According to r²SCAN, PuB₄ (space group P4/mbm) (remark: metallic, and in good metals electrons carry most of the heat) has a B/G of 1.06, a speed of longitudinal sound waves of 6.59 km s⁻¹, a sound velocity v_T (shear mode) of 4.26 km s⁻¹, an average sound velocity of 4.68 km s⁻¹, a Debye temperature θ_D of 642 K and a minimum phonon thermal conductivity of 1.8 W/m·K. According to r²SCAN, Sr₄N₂S (space group Cmcm) has a B/G of 1.93, a speed of longitudinal sound waves of 4.77 km s⁻¹, a sound velocity v_T (shear mode) of 2.64 km s⁻¹, an average sound velocity of 2.94 km s⁻¹, a Debye temperature θ_D of 307 K and a minimum phonon thermal conductivity of 0.69 W/m·K. According to r²SCAN, Li₂SbAsS₄ (space group Imma) has a ⟨q_Bader⟩(Li) of 0.90 e, a ⟨q_Bader⟩(Sb) of 1.32 e, a ⟨q_Bader⟩(As) of 0.94 e and a ⟨q_Bader⟩(S) of -1.02 e. At the r²SCAN level, Sr2ZnSbO6 (space group R-3) shows an interband contribution to ε_2 at 3 eV of 0.05 and an interband contribution to ε_2 at 5 eV of 1.0.